Calculated properties

PBE0@PBE predicts that PbSnSeTe (space group R3m) has a calculated lowest direct bandgap of 1.040 eV.

r2SCAN+D3(BJ) gives a neutral W vacancy (next to 6 Se) in W2SSe3 (space group P3m1) (24-atom cell) (remark: doubtful: the moment doesn't fit the electron count, so bands are partly filled on this k-mesh) a net magnetic moment of the simulation cell (spin only) of 0.750 Bohr magnetons and a maximum site-projected spin moment of 0.113 Bohr magnetons.

AM05 gives SnGeSi6O16 (space group Fmmm) a CBM effective mass of 0.39 m_0.

r2SCAN predicts that the (010) surface of VCo2NiSi2 (space group P21/m) (3.5 Å film) (remark: doubtful: it includes the strain energy of another functional's geometry) has a γ_surf of 2.29 J m-2.

PBEsol predicts that Ti3Nb3Al2C4 (space group P-3m1) has a DOS near E_F (about ±0.4 eV) of 0.315 states/eV per atom.

PBEsol gives Mo2WO9 (space group P-3m1) a highest Gamma-point phonon wavenumber of the calculated cell of 1012 cm^-1.

PBEsol gives CaGe2 (space group P63mc) an E_form of -0.51 eV per atom.

LDA predicts that the (11-20) surface of CdZn4S5 (space group R3m) (3.8 Å film) has an ionization energy of 6.44 eV.

PBEsol gives neutral V_{K} in CsKTl2O2 (space group P-1) (36-atom host supercell, chemical potentials taken from the elemental phases) an energy of formation of 2.29 eV.

r2SCAN gives a 2D slab of HfSnS2Se2 (space group Pm) (thickness 1 layer) (remark: doubtful: it includes the strain energy of another functional's geometry) an E_form of -1.01 eV per atom.

revPBE gives a TiSiGe(001) slab (space group P2/c) (4.2 Å thick) an electron work function of 3.47 eV.

MACE-MPA-0 (machine-learned potential) predicts that NaLiO4 (space group P2/m) has an incompressibility of 44 GPa.

PET-MAD-S 1.6 (machine-learned potential) gives I_{Se} (next to 3 Mo) in TiMoSe4 (space group P-6m2) (1 of 16 replaced) (remark: doubtful: it includes the strain energy of another functional's geometry) a substitutional energy of 1.14 eV.

r2SCAN gives PtSeTe (space group P3m1) a DOS near E_F (about ±0.4 eV) of 0.283 states/eV per atom.

PET-OMat-S (machine-learned potential) gives neutral V_{Nb} in Ta2NbC3 (space group P-3m1) (24-atom host supercell, chemical potentials taken from the elemental phases) an energy of formation of 3.75 eV.

PBEsol predicts that neutral V_{O} in Sc2O2S (space group P6_3/mmc) (30-atom host supercell, chemical potentials taken from the elemental phases) has an energy of formation of 5.90 eV.

LDA predicts that a 2D slab of Ge2Sb2Se5 (space group P-3m1) (2-layer stack) has a cleavage energy of 0.27 J m-2.

PBE predicts that a rhombohedral Bi(11-20) slab (4.6 Å thick) has a γ_surf of 0.23 J m-2. Experiment gives Bi (phase not stated) a mean surface energy of 0.55 J/m² (523 K, approximate value).

r2SCAN gives neutral Te_{Ga} (site 2 of 2) in defect chalcopyrite CdGa2Te4 (35-atom simulation cell) a net magnetic moment of the simulation cell (spin only) of 1 Bohr magnetons and a maximum site-projected spin moment of 0.222 Bohr magnetons.

PBEsol predicts that a Nb4N5(001) slab (space group I4/m) (4.3 Å thick) (remark: doubtful: it includes the strain energy of another functional's geometry) has a γ_surf of 1.43 J m-2.

PW91 predicts that a Mn3Sn(0001) slab (space group P6_3/mmc) (8.5 Å thick) (remark: doubtful: it includes the strain energy of another functional's geometry) has a γ_surf of 1.54 J m-2.

LDA gives an YAlO3(11-20) slab (space group R-3c) (5.3 Å thick) an electron affinity of 2.77 eV.

PET-OMat-S (machine-learned potential) gives neutral V_{N} in B1 HfN (Hf-rich case, periodic cell with 32 atoms) an energy of formation of -0.25 eV.

SevenNet-0 (machine-learned potential) gives a η2-AlCu(100) slab (space group C2/m) (4.0 Å thick) a γ_surf of 1.11 J m-2.

rev-vdW-DF2 predicts that Ti2SiGe (space group Pmma) (remark: doubtful: it includes the strain energy of another functional's geometry) has an E_form of -0.43 eV per atom.

PBE predicts that a SnSi3CGe3(010) slab (space group Cm) (3.8 Å thick) has an ionization energy of 4.89 eV.

PET-OMat-S (machine-learned potential) gives TaW2Si6 (space group C2/m) a G_Hill of 151.1 GPa, a Young's modulus (Voigt–Reuss–Hill average) of 362.7 GPa, a ν_VRH of 0.201, an aggregate compressional wave velocity V_P of 6.539 km s⁻¹, a polycrystalline transverse sound velocity of 4.002 km s⁻¹ and a θ_D from elastic constants of 545.4 K.

r2SCAN+rVV10 gives the (0001) surface of hexagonal La2O3 (space group P-3m1) (6.2 Å film) an electron affinity of 1.53 eV. Experiment gives La2O3 (P-3m1) an electron affinity of 1.9 eV.

rev-vdW-DF2 gives a 2D slab of beta-GaS (3-layer stack) an electron affinity of 4.16 eV.

rev-vdW-DF2 gives HfTa2Ge4Si2 (space group P2) a cell volume per atom of 16.4 Å³ per atom.

r2SCAN+SOC gives a zincblende TaC(110) slab (8.5 Å thick) a DOS near E_F (about ±0.2 eV) of 0.249 states/eV per atom.

PBEsol gives In substituting for Cu in Ba2LaCu2TaO8 (space group P4/mmm) (1 in 4) a substitutional energy of -1.17 eV.